According to ωB97M-V/SMD//B3LYP-D4, HF₂⁻-induced splitting of Si(OH)₂F-OSi(OH)₃ (SiO₂ model cluster) at its Si–O bond under aqueous conditions (6 further explicit waters, etchant at 1 mol/L, an alternative to the lowest path found, associative path) (remark: this method missed its lab check) has a Gibbs energy barrier at 25 °C (largest rise from the reactants or any minimum reached first) of 35.4 kJ/mol.